GaCuInF6 [P312] was studied in PET-MAD-S 1.6 (machine-learned potential) (remark: without LO-TO splitting), where its highest phonon wavenumber at q = 0 (without LO–TO splitting) equals 484 cm-1.

C8H4Cr2Te8P2 [Cmce] was studied in mBEEF (remark: doubtful: it includes the strain energy of another functional's geometry), where its formation energy equals 0.50 eV/atom.

Within PBEsol, Nb5B6 [Cmmm] ([010] axis strained uniaxially by +1%) is found to have a calculated energy band gap of 0.00 eV.

TiMnAg6 [P4/mmm] was studied in PBEsol+DMFT, where its largest persistent d-electron local moment in the paramagnet equals 3.847 μ_B and its largest instantaneous d-shell moment m_inst equals 3.894 μ_B.